{"formula": "NH2 adsorbed on the Ru(0001) surface precovered with 5.9 × 10^14 N atoms/cm²", "case": "1.02 nm² surface supercell", "xc": "rev-vdW-DF2", "minimum adsorbate–surface N–Ru distance [Å]": 2.09, "intramolecular N–H bond length of the adsorbed species [Å]": 1.02}